Simulation summary

formula	symmetry	method	result
PdPt12Zn3	P4/mmm	DFT (r2SCAN)	shortest Pt–Pt bond length 2.74 Å; minimum platinum–zinc bond distance d_min 2.74 Å; minimum palladium–platinum bond distance d_min 2.76 Å
Fr2KTaPo4	I-42m	r2SCAN+rVV10	minimum tantalum–polonium bond distance d_min 2.71 Å; minimum potassium–polonium bond distance d_min 3.49 Å; minimum francium–polonium bond distance d_min 3.85 Å